According to harmonic transition-state theory on optB88-vdW//rev-vdW-DF2, the reaction CCHCHCCHC* → CHCCHCHC* + C* on Rh(111) precovered with 4.0 CO per nm² (slab area 1.01 × 10⁻¹⁴ cm² per cell) (remark: the same calculation in rev-vdW-DF2 missed its lab check on clean surfaces' barriers) has a log10 of the forward rate constant in s⁻¹ (200 °C) of 0.5, a log10 of the forward rate constant in s⁻¹ (300 °C) of 2.9, a log10 of the forward rate constant in s⁻¹ (400 °C) of 4.5 and a log10 of the backward rate constant in s⁻¹ (300 °C, per site at unit coverages) of 2.8.

According to harmonic transition-state theory on RPBE//rev-vdW-DF2, the reaction RuO(tmm)* → RuO* + tmm* on Ru(10-11) (tmm: trimethylenemethane) (remark: DFT didn't follow the whole path) has a log10 of the forward rate constant in s⁻¹ (200 °C) of 6.3, a log10 of the forward rate constant in s⁻¹ (300 °C) of 7.5, a log10 of the forward rate constant in s⁻¹ (400 °C) of 8.4 and a log10 of the backward rate constant in s⁻¹ (300 °C, per site at unit coverages) of 8.8.

At the harmonic transition-state theory on r2SCAN+rVV10//rev-vdW-DF2 level, the surface reaction CH3C(CH2)CH3_ads → CH3C(CH2)CH2_ads + H_ads on single-crystal Mo(321) (remark: the same calculation in rev-vdW-DF2 missed its lab check on barriers) shows a log10 of the forward rate constant in s⁻¹ (200 °C) of 10.9, a log10 of the forward rate constant in s⁻¹ (300 °C) of 11.2, a log10 of the forward rate constant in s⁻¹ (400 °C) of 11.4, a log10 of the backward rate constant in s⁻¹ (300 °C, per site at unit coverages) of 1.4 and a log10 of the reaction probability per collision from the gas (300 °C) of 0.0.